formula	case	theory	energy per atom referenced to the R3m structure [meV atom⁻¹]
4H-silicon carbide	started as P63mc	DFT (PBE)	-0.15